Calculated properties

MS0 run on InScCu2O2Te2 in P4mm, tetragonal, P = 5 GPa finished: density of states within about 0.2 eV of the Fermi energy = 0.204 states/eV per atom
DFT (LDA) run on Lu-Cu-Ga compound LuCuGa in P63/mmc, hexagonal finished: density of states within about 0.2 eV of the Fermi energy = 0.533 states/eV per atom
DFT-r2SCAN run on half-Heusler MgCuSn finished: density of states within about 0.2 eV of the Fermi energy = 0.334 states/eV per atom, ⟨vF⟩ = 10.22 10⁵ m/s, unscreened plasma energy averaged over polarisation directions = 7.105 eV, directionally averaged resistivity–mean free path product = 10.77 10⁻¹⁶ Ω m²
DFT-r2SCAN run on In2AlGaN3Sb in Cm (remark: doubtful) finished: density of states within about 0.2 eV of the Fermi energy = 0.224 states/eV per atom